At the RPBE level, the (110) surface of LaNiSi2 (space group Cmcm) shows a RPBE activation energy for CH4 dissociation from the gas phase of 0.98 eV, a RPBE energy of the CH4 dissociation transition state relative to the gas-phase molecule and clean surface of 0.98 eV and a RPBE dissociative adsorption energy of CH4 (adjacent fragments) of 0.50 eV.